First-principles data

Crystal, Case, Theory, Remark, Result
"methylated amorphous SiO2 (a model of SiOCH), with 2.8 Si-CH3 and 1.4 OH per nm², carrying the product of O-H* + Ru(EtCp)(dmpd) → O-Ru(EtCp)* + Hdmpd", "reaction Ru(EtCp)* + H2 → RuH* + EtCpH, 1.45 nm² periodic slab, gas held at 10 Pa", transition-state theory on rev-vdW-DF2//r2SCAN+rVV10, "not checked against measurements; a structure isn't fully relaxed; from a constrained structure, not a true saddle; one patch of a glass that a learned potential made; the precursor's own reaction is doubtful; the slab may have a lower form; with estimated vibrations", "log10(net TOF / s⁻¹) at 150 °C, without competing reactions -37.6; log10(net TOF / s⁻¹) at 250 °C, without competing reactions -28.9; log10(net TOF / s⁻¹) at 350 °C, without competing reactions -23.1; log10(net TOF / s⁻¹) at 450 °C, without competing reactions -18.9"
a-Al2O3 slab with 7.2 surface OH per nm², "reaction O-H* + MoOF4 → O-MoOF3* + HF at a full inhibitor layer of (dimethylamino)trimethylsilane (bound by SiMe3(NMe2) + H* → SiC3H9* + C2H7N; 2.7 per nm²), less one molecule per cell,, 1.11 nm² periodic slab, gas held at 10 Pa", transition-state theory on r2SCAN+rVV10, not checked against measurements; one patch of a glass that a learned potential made; the slab has a lower form; with estimated vibrations, "log10(net TOF / s⁻¹) at 250 °C, without competing reactions 4.2; log10(net TOF / s⁻¹) at 400 °C, without competing reactions 4.1; log10(net TOF / s⁻¹) at 550 °C, without competing reactions 3.9"
a-TiO2 slab with 4.1 surface OH per nm², "reaction O-H* + MoCl5 → O-MoCl4* + HCl at a full inhibitor layer of 3-hexyne (bound by hexyne + H* → C6H11*; 2.7 per nm²), 1.46 nm² periodic slab, gas held at 10 Pa", transition-state theory on rev-vdW-DF2//r2SCAN+rVV10, "not checked against measurements; from a constrained structure, not a true saddle; one patch of a glass that a learned potential made; with estimated vibrations", "log10(net TOF / s⁻¹) at 250 °C, without competing reactions -4.0; log10(net TOF / s⁻¹) at 400 °C, without competing reactions -3.5; log10(net TOF / s⁻¹) at 550 °C, without competing reactions -3.1"
a-Si3N4 with 4.3 NH2/nm² and 4.3 NH/nm², "reaction [C4H11N]* + HfCl4 → [C4H11N]·HfCl4* at a full inhibitor layer of butylamine (bound by BuNH2 → C4H11N*; 1.7 per nm²), 1.16 nm² periodic slab, gas held at 10 Pa", transition-state theory on optB88-vdW//r2SCAN+rVV10, "not checked against measurements; an unconfirmed saddle; its edge-sharing tetrahedra may be unusually reactive; one patch of a glass that a learned potential made; the product can fall back, so it assumes a further step that takes 1 s; the reference layer relaxed to a lower form; the separated products may be too high; the slab has a lower form; with estimated vibrations", "log10(net TOF / s⁻¹) at 150 °C, without competing reactions -8.8; log10(net TOF / s⁻¹) at 250 °C, without competing reactions -7.2; log10(net TOF / s⁻¹) at 350 °C, without competing reactions -6.0"
"hydroxylated hexagonal La2O3(0001), with 10.0 OH per nm²", "reaction HfCl4 → HfCl3* + Cl*, 1.20 nm² cell, gas at 10 Pa", transition-state theory on HSE06-D3(BJ)//r2SCAN+rVV10, "r2SCAN+rVV10 missed its lab check on sticking probabilities; includes a rearrangement of the surface; other bonds change too; the product can fall back, so it assumes a further step that takes 1 s; the slab has a lower form; the surface has many forms, and lower ones may exist", "log10(net TOF / s⁻¹) at 150 °C, without competing reactions 4.0; log10(net TOF / s⁻¹) at 250 °C, without competing reactions 3.7; log10(net TOF / s⁻¹) at 350 °C, without competing reactions 3.4; log10(net TOF / s⁻¹) at 450 °C, without competing reactions 3.1"
m-ZrO2(-111) hydroxylated with 4.5 bridging OH nm⁻², "reaction HfCp2Me2 → Hf(C5H5)2Me* + Me* (HfCp2Me2 = bis(cyclopentadienyl)dimethylhafnium), 1.33 nm² periodic slab, gas held at 10 Pa", transition-state theory on r2SCAN+rVV10, "this method missed its lab check on sticking probabilities; a lower path may exist; includes a rearrangement of the surface; the product can fall back, so it assumes a further step that takes 1 s; with estimated vibrations", "log10(net TOF / s⁻¹) at 150 °C, without competing reactions -0.6; log10(net TOF / s⁻¹) at 250 °C, without competing reactions -3.4; log10(net TOF / s⁻¹) at 350 °C, without competing reactions -5.3; log10(net TOF / s⁻¹) at 450 °C, without competing reactions -6.7"
bare TiN(100), "reaction [C5H4N]* + Ru(tmm)(CO)3 → [C5H4N]Ru(tmm)(CO)2* + CO (Ru(tmm)(CO)3 = tricarbonyl(trimethylenemethane)ruthenium) at a full inhibitor layer of pyridine (bound by pyridine → C5H4N* + ½ H2; 4.5 per nm²), 1.78 nm² cell, gas at 10 Pa", transition-state theory on rev-vdW-DF2//r2SCAN+rVV10, "not checked against measurements; from a constrained structure, not a true saddle; its electronic state is in doubt; the final products' energy is unknown; with estimated vibrations", "log10(net TOF / s⁻¹) at 150 °C, without competing reactions -80.0; log10(net TOF / s⁻¹) at 250 °C, without competing reactions -65.2; log10(net TOF / s⁻¹) at 350 °C, without competing reactions -55.1"
a-HfO2 slab with 6.7 surface OH per nm², "reaction O-H* + MoCl5 → O-MoCl4* + HCl at a full inhibitor layer of butylphosphonic acid (bound by BuPO3H2 + OH* → PC4H10O3* + H2O; 3.3 per nm²), less one molecule per cell,, 1.19 nm² periodic slab, gas held at 10 Pa", transition-state theory on optB88-vdW//r2SCAN+rVV10, "not checked against measurements; a product has no bond to the surface, and might desorb; from a constrained structure, not a true saddle; one patch of a glass that a learned potential made; the separated products may be too high; with estimated vibrations", "log10(net TOF / s⁻¹) at 250 °C, without competing reactions 4.1; log10(net TOF / s⁻¹) at 400 °C, without competing reactions 4.0; log10(net TOF / s⁻¹) at 550 °C, without competing reactions 3.3"
clean ruthenium (0001) surface, "reaction Ru(tmm)(CO)3 → Ru(tmm)(CO)3* (between the inhibitors; Ru(tmm)(CO)3 = tricarbonyl(trimethylenemethane)ruthenium) at a full inhibitor layer of pivalic acid (bound by tBuCOOH → C5H9O2* + ½ H2; 3.8 per nm²), less one molecule per cell,, 1.57 nm² periodic slab, gas held at 10 Pa", transition-state theory on r2SCAN+rVV10, "not checked against measurements; from a constrained structure, not a true saddle; the inhibitors move aside, over an unknown barrier; the top may be a constrained point on the way into the layer; with estimated vibrations", "log10(net TOF / s⁻¹) at 150 °C, without competing reactions -3.1; log10(net TOF / s⁻¹) at 250 °C, without competing reactions -2.8; log10(net TOF / s⁻¹) at 350 °C, without competing reactions -2.6"
clean molybdenum (110) surface, "reaction MoCl5 → MoCl4* + Cl* at a full inhibitor layer of p-toluidine (bound by toluidine → C7H8N* + ½ H2; 2.0 per nm²), less one molecule per cell,, 1.54 nm² periodic slab, gas held at 10 Pa", transition-state theory on rev-vdW-DF2//r2SCAN+rVV10, not checked against measurements; an upper limit; other bonds change too; with estimated vibrations, "log10(net TOF / s⁻¹) at 250 °C, without competing reactions 4.1; log10(net TOF / s⁻¹) at 400 °C, without competing reactions 4.1; log10(net TOF / s⁻¹) at 550 °C, without competing reactions 4.0"
clean tungsten (110) surface, "reaction H2 → H* + H*, 1.13 nm² periodic slab, gas held at 10 Pa", transition-state theory on rev-vdW-DF2//r2SCAN+rVV10, r2SCAN+rVV10 missed its lab check on barriers; assumes that the H is carried off; the adsorbed molecule has a nearly broken bond, "log10(net TOF / s⁻¹) at 150 °C, without competing reactions 5.3; log10(net TOF / s⁻¹) at 250 °C, without competing reactions 5.2; log10(net TOF / s⁻¹) at 350 °C, without competing reactions 5.1; log10(net TOF / s⁻¹) at 450 °C, without competing reactions 5.1"
OH- and H-passivated Si(100)-(2×1) with one of each on every dimer and the OH groups lined up on a single side of the row, "reaction Si-H* + SiMe3(NMe2) → Si-SiMe3* + HNMe2 (SiMe3(NMe2) = (dimethylamino)trimethylsilane), 1.18 nm² periodic slab, gas held at 10 Pa", transition-state theory on HSE06-D3(BJ)//r2SCAN+rVV10, r2SCAN+rVV10 missed its lab check on sticking probabilities; with estimated vibrations, "log10(net TOF / s⁻¹) at 150 °C, without competing reactions -10.6; log10(net TOF / s⁻¹) at 250 °C, without competing reactions -9.0; log10(net TOF / s⁻¹) at 350 °C, without competing reactions -7.9; log10(net TOF / s⁻¹) at 450 °C, without competing reactions -7.2"
clean copper (111) surface, "reaction C6H4N3* + H2O → benzotriazole + OH* at a full inhibitor layer of benzotriazole (bound by benzotriazole → C6H4N3* + ½ H2; 4.7 per nm²), 1.48 nm² periodic slab, gas held at 10 Pa", transition-state theory on r2SCAN+rVV10, this method missed its lab check on layers' densities and losses; includes a rearrangement of the surface; other bonds change too, "log10(net TOF / s⁻¹) at 150 °C, without competing reactions -3.0; log10(net TOF / s⁻¹) at 250 °C, without competing reactions -1.2; log10(net TOF / s⁻¹) at 350 °C, without competing reactions 0.0; log10(net TOF / s⁻¹) at 450 °C, without competing reactions 0.9"
Cu2O(100) with 5.6 bridging OH per nm² (a model of copper's native oxide), "reaction O-H* + Ru(tmm)(CO)3 → O-Ru(CO)3(tmm·H)* (Ru(tmm)(CO)3 = tricarbonyl(trimethylenemethane)ruthenium) at a full inhibitor layer of bis(dimethylamino)dimethylsilane (bound by SiMe2(NMe2)2 + H* → SiC4H12N* + C2H7N; 1.4 per nm²), 1.43 nm² cell, gas at 10 Pa", transition-state theory on optB88-vdW//r2SCAN+rVV10, "not checked against measurements; the product can fall back, so it assumes a further step that takes 1 s; with estimated vibrations", "log10(net TOF / s⁻¹) at 150 °C, without competing reactions -15.6; log10(net TOF / s⁻¹) at 250 °C, without competing reactions -15.3; log10(net TOF / s⁻¹) at 350 °C, without competing reactions -15.0"
amorphous Ta2O5 with 4.7 OH per nm², "reaction Ru(tmm)(CO)3 → Ru(tmm)(CO)2* + CO (Ru(tmm)(CO)3 = tricarbonyl(trimethylenemethane)ruthenium) at a full inhibitor layer of aniline (bound by aniline + OH* → C6H6N* + H2O; 3.9 per nm²), less one molecule per cell,, 1.27 nm² cell, gas at 10 Pa", transition-state theory on r2SCAN+rVV10, not checked against measurements; one patch of a glass that a learned potential made; the slab has a lower form; with estimated vibrations, "log10(net TOF / s⁻¹) at 150 °C, without competing reactions -17.7; log10(net TOF / s⁻¹) at 250 °C, without competing reactions -14.5; log10(net TOF / s⁻¹) at 350 °C, without competing reactions -12.3"
clean cobalt (0001) surface, "reaction Hf(NMe2)4 → C8H23HfN4* + H* (by C-H scission; Hf(NMe2)4 = tetrakis(dimethylamido)hafnium) at a full inhibitor layer of acetylacetone (enol) (bound by Hacac → C5H7O2* + ½ H2; 2.7 per nm²), 1.47 nm² periodic slab, gas held at 10 Pa", transition-state theory on optB88-vdW//r2SCAN+rVV10, "not checked against measurements; a product has no bond to the surface, and might desorb; assumes that the H is carried off; from a constrained structure, not a true saddle; the inhibitors move aside, over an unknown barrier; with estimated vibrations", "log10(net TOF / s⁻¹) at 150 °C, without competing reactions -12.0; log10(net TOF / s⁻¹) at 250 °C, without competing reactions -10.7; log10(net TOF / s⁻¹) at 350 °C, without competing reactions -9.9"